Computed values

With DD-r2SCAN, we obtain for the Hf<sub>Si</sub>–F<sub>i</sub> complex in alpha-quartz SiO<sub>2</sub> (overall spin moment 1 μB when the defect charge is 0, 0 μB when it is -1, metastable arrangement when it is -1) a (0/−) level relative to the valence band maximum of 3.66 eV and a (0/−) level's depth below the conduction band minimum of 6.92 eV.